Simulation summary

1. reaction Mo(CH3C(CH2)(CH3)N)((CH3)3CN)(N(CH3)2)2* → Mo((CH3)3CN)(N(CH3)2)2* + CH3C(CH2)(CH3)N* on Mo(111): RPBE//rev-vdW-DF2 (remark: this method puts whole depositions too far uphill) energy of reaction with all species adsorbed separately -2.35 eV
2. reaction Ru(C2H5)Cp(CO)* → Ru(C2H5)(CO)* + (Cp)* on Ru(10-15): RPBE//rev-vdW-DF2 (remark: this method puts whole depositions too far uphill) energy of reaction with all species adsorbed separately -0.48 eV